{"compound": "BiMnO3", "space_group": "C2/c", "system": "temperature: 300", "method": "Boltzmann equation in the hybrid HSE06", "average phonon broadening relative to mode frequency at room temperature from the BTE with the HSE06 hybrid functional [%]": 3.42, "fractional contribution of the wave-like channel to κph at room temperature (BTE, HSE06 force constants) [%]": 21.78}
{"compound": "FeIrO4", "space_group": "Cmmm", "system": "temperature: 300", "method": "Boltzmann equation in the hybrid HSE06", "average phonon broadening relative to mode frequency at room temperature from the BTE with the HSE06 hybrid functional [%]": 1.20, "fractional contribution of the wave-like channel to κph at room temperature (BTE, HSE06 force constants) [%]": 1.00}
{"compound": "LiFe2F6", "space_group": "P42nm", "system": "temperature: 300", "method": "Boltzmann equation in the hybrid HSE06", "average phonon broadening relative to mode frequency at room temperature from the BTE with the HSE06 hybrid functional [%]": 5.52, "fractional contribution of the wave-like channel to κph at room temperature (BTE, HSE06 force constants) [%]": 23.03}
{"compound": "Cu3Fe2MgO8", "space_group": "C2/m", "system": "temperature: 300", "method": "Boltzmann equation in the hybrid HSE06", "average phonon broadening relative to mode frequency at room temperature from the BTE with the HSE06 hybrid functional [%]": 0.88, "fractional contribution of the wave-like channel to κph at room temperature (BTE, HSE06 force constants) [%]": 1.47}